Computed values

Tl2MnVCl6 (space group Fm-3m), element: V; r2SCAN+U+V (U and V by linear response); maximum local magnetic moment (r2SCAN+U+V): 4.52 μ_B